crystal & symmetry & system & functional & bond length N-Hf (at the defect) [Å] & net spin moment [μB] \\
\hline
cubic Y$_{2}$O$_{3}$ & Ia-3, no. 206 & Y-site Hf adjacent to O-site N, charge state 0, C1 symmetry & DFT-r2SCAN & 2.036 & 0 \\